{"formula": "H interstitial in amorphous InGaZnO4", "case": "charge +1, H bonded to an O whose neighbours are Zn at 2.05 Å, Zn at 2.09 Å, In at 2.28 Å, next O at 2.39 Å from the H", "xc": "r²SCAN", "remark": "a learned potential made the glass; this method's wavenumbers just missed their lab check", "calculated harmonic O-H stretch frequency [cm⁻¹]": 3660, "O-H bond length [Å]": 0.971, "net Bader charge of H [e]": 0.56}